Simulation summary

RPBE predicts that a Σ5 (210)[001] symmetric tilt boundary in fcc Cu containing interstitial H (boundary area 0.14 nm² per hydrogen atom, laterally clamped tension normal to the boundary at 0 K, bicrystal with 30 sites, least width 3.6 Å, boundary spacing 12 Å, clean bicrystal length as gauge length, tension counted positive) has a normal stress at 14.25% elongation of 8.4 GPa, a normal stress at 18% elongation of 8.7 GPa, a normal stress at 21% elongation of 9.8 GPa and a normal stress at 24% elongation of 10.6 GPa.